Simulation summary

| crystal | symmetry | functional | ΔEf [eV atom⁻¹] |
|---|---|---|---|
| MgLuCu₂ | Amm2 | MACE-MPA-0 (machine-learned potential) | -0.19 |
| HfCuSn | P6₃/mmc | HSE | -0.32 |
| PdIn₂Br₄Cl₂ | I4/mmm | DFT-LDA | -0.88 |
| ordered CdBe₂Se₁.₅Te₁.₅ | P3m1 | HSE | -0.57 |